DFT results

[RPBE] (111)-oriented iridium surface: d-band center relative to the Fermi level = -2.18 eV, min. ΔE_ex with the 2nd layer = 0.00 eV, deviation of OH above the scaling line = 0.18 eV
[RPBE] Pd3Cu/Pd(111) at +1.4% strain: d-band center relative to the Fermi level = -1.63 eV, min. ΔE_ex with the 2nd layer = -0.14 eV, deviation of OH above the scaling line = -0.07 eV
[our DFT code (PBE)] Rh₃Ag/Ir(111) system at a strain of +1.5% and a temperature of 200 °C: d-band center relative to the Fermi level = -1.79 eV, min. ΔE_ex with the 2nd layer = 0.25 eV, C–O stretching wavenumber of CO adsorbed at a top site = 2011 cm-1, temperature for thermal desorption = 578 K, CO* coverage = 0.52 ML
[our DFT code (PBE)] Ag3Pd/Pt(111), 150 °C: d-band center relative to the Fermi level = -3.81 eV, min. ΔE_ex with the 2nd layer = -0.01 eV, E_ads,CO = -1.46 eV, atop M–CO stretch frequency = 445 cm-1, CO* coverage = 0.25 ML
[VASP (RPBE)] Rh/Pd(111) under −1% strain: d-band center relative to the Fermi level = -1.44 eV, min. ΔE_ex with the 2nd layer = -0.39 eV, η_ORR = 1.40 V, η_HER = 0.36 V, dissolution potential = 0.597 V
[our DFT code (PBE)] Au3Pd/Re/Pt(111), 200 °C: d-band center relative to the Fermi level = -4.03 eV, min. ΔE_ex with the 2nd layer = 0.21 eV, C–O stretching wavenumber of CO adsorbed at a top site = 2061 cm-1, temperature for thermal desorption = 305 K
[our DFT code (PBE)] Rh₃Ru overlayer on Ru-covered Pt(111) (strain +2%): d-band center relative to the Fermi level = -1.91 eV, min. ΔE_ex with the 2nd layer = 0.20 eV, deviation of OH above the scaling line = -0.18 eV, η_ORR = 1.75 V
[VASP (RPBE)] Rh/Co/Ru(0001) under −1.5% strain at 250 °C: d-band center relative to the Fermi level = -1.55 eV, min. ΔE_ex with the 2nd layer = 0.24 eV, E_ads,CO = -1.36 eV, C–O stretching wavenumber of CO adsorbed at a top site = 2038 cm-1
[RPBE] Rh₃Pd-covered ruthenium (0001) slab strained by −0.8%: d-band center relative to the Fermi level = -1.82 eV, min. ΔE_ex with the 2nd layer = 0.55 eV, deviation of OH above the scaling line = -0.06 eV
[VASP (RPBE)] Au3Cu/Pd(111), 100 °C: d-band center relative to the Fermi level = -3.02 eV, min. ΔE_ex with the 2nd layer = -0.14 eV, C–O stretching wavenumber of CO adsorbed at a top site = 2074 cm-1, temperature for thermal desorption = 102 K
[RPBE] Ir3Cu/Ir(111) at +1% strain, 250 °C: d-band center relative to the Fermi level = -1.92 eV, min. ΔE_ex with the 2nd layer = 0.23 eV, E_ads,CO = -1.91 eV
[VASP (RPBE)] Rh(111) (ε = +2%, T = 180 °C): d-band center relative to the Fermi level = -1.71 eV, min. ΔE_ex with the 2nd layer = 0.00 eV, E_ads,CO = -1.57 eV, C–O stretching wavenumber of CO adsorbed at a top site = 2031 cm-1